First-principles data

1. ordered Ga₀.₅Al₀.₅SbS₃ (R3m, #160): SCAN (remark: doubtful: it includes the strain energy of another functional's geometry) formation enthalpy -0.53 eV/atom
2. ordered Hf₀.₅Ti₀.₅Se₂ (P2/m, #10): HSE06+D3(BJ) formation enthalpy -1.39 eV/atom
3. Ti2CrN (R-3m): LDA (remark: doubtful: it includes the strain energy of another functional's geometry) formation enthalpy -0.88 eV/atom
4. W2RuPt (Cmmm): PBEsol formation enthalpy -0.13 eV/atom
5. magnesium rhodium copper boride (MgRh₂CuB) (P4/mmm, #123): SCAN formation enthalpy -0.40 eV/atom
6. MgHfAu4Zn2 (P4/mmm): GAM formation enthalpy -0.23 eV/atom
7. KPS₂ (P3̄m1, #164): HSE06 formation enthalpy -0.30 eV/atom
8. lead zinc selenide (Pb₃ZnSe₄) (I4̄2m, #121): PBEsol formation enthalpy -0.33 eV/atom
9. La2AsSe (P4/mmm): LDA+SOC formation enthalpy -1.83 eV/atom
10. MgScGa₆ intermetallic (P4/mmm, #123): r²SCAN+D3(BJ) formation enthalpy -0.28 eV/atom
11. Ni3In2Bi (P-6m2): SevenNet-0 (machine-learned potential) formation enthalpy -0.11 eV/atom
12. ordered Zr₀.₅Ti₀.₅V₅ (C2/m, #12): WC formation enthalpy 0.09 eV/atom
13. Sc4MoAl3 (I4/mmm): PBEsol formation enthalpy -0.37 eV/atom
14. gallium scandium indium nitride (GaSc₄InN₆) (P3m1, #156): PBEsol formation enthalpy -1.36 eV/atom
15. GeHfO₈Ti₂ (Cmm2, #35): LDA (remark: doubtful: it includes the strain energy of another functional's geometry) formation enthalpy -3.11 eV/atom
16. Al₄NP₃ (P3m1, #156): MACE-MPA-0 (machine-learned potential) formation enthalpy -0.64 eV/atom
17. BaAgAu2Zn (I-4m2): HSE06 formation enthalpy -0.41 eV/atom
18. cesium sodium platinum hydride (CsNaPtH₂) (R3m, #160): WC formation enthalpy -0.29 eV/atom
19. Ga5Al3P5As3 (P3m1): r²SCAN formation enthalpy -0.56 eV/atom
20. Ta₂Zr₂Ru intermetallic (I4/mmm, #139): BLYP formation enthalpy -0.13 eV/atom
21. Y2Sc2CSn2 (I4/mmm): OFR2 (remark: doubtful: it includes the strain energy of another functional's geometry) formation enthalpy -0.96 eV/atom
22. ordered AlP₀.₂₅As₀.₅Sb₀.₂₅ (P4̄2m, #111): HSE06 (remark: doubtful: it includes the strain energy of another functional's geometry) formation enthalpy -0.53 eV/atom
23. ordered Sr₁.₅Ca₀.₅Cu (P4/mmm, #123): HSE06 formation enthalpy 0.04 eV/atom
24. Ga3BP3As (Amm2): r²SCAN formation enthalpy -0.34 eV/atom